Computed values

Within r²SCAN, vacancy-mediated migration of Nb in titanium diboride (TiB2) [P6/mmm, #191] (Ti-site substitutional–vacancy pair, vacancy also on the Ti site) is found to have a Bader charge of Nb in the lowest-energy configuration of 1.47 e, a magnetic moment of Nb in the lowest-energy state of 0 μ_B, a defect relaxation volume in the ground state of 0.2 Å^3, a d_min(Nb-B) in the lowest-energy configuration of 2.38 angstrom and a d_min(Nb-Ti) in the lowest-energy configuration of 3.01 angstrom.

Within r²SCAN, Nb_i diffusion in nickel disilicide (NiSi2) [Fm-3m, #225] is found to have a Bader charge of Nb in the lowest-energy configuration of 0.72 e, a magnetic moment of Nb in the lowest-energy state of 0 μ_B, a defect relaxation volume in the ground state of 17.7 Å^3, a d_min(Nb-Si) in the lowest-energy configuration of 2.50 angstrom and a d_min(Nb-Ni) in the lowest-energy configuration of 2.80 angstrom.